Formula & Symmetry & Case & Method & Long-wave refractive index by independent particles & Long-wave birefringence by independent particles \\
\hline
LaCrO4 & P6222 & gap: HSE06, wavelength: 589, thickness: 500 & r2SCAN+U with independent particles and HSE06's gap, at long wavelengths & 1.93 & 0.144 \\